Task: estimate the hybrid DFT (HSE06) result for Ta3NbRu2 (Amm2).
Answer: polycrystalline shear wave velocity 2.597 km/s and elastic-constant Debye temperature TD 341.5 K